Computed values

Task: estimate the B3LYP-D4/C-PCM result for the second transition state for Si–O bond cleavage by aqueous F⁻ in the SiO2 cluster model Si(OH)F2-OSi(OH)3 (3 further explicit waters, etchant at 1 mol/L, associative path; at this point: Si-O forms).
Answer: length of the Si–O bond to the leaving group 1.697 Å, unsigned wavenumber of the imaginary mode 73 cm^-1, length of the partially formed Si-O bond 2.987 Å and angle between the forming bond and the leaving-group bond 83 °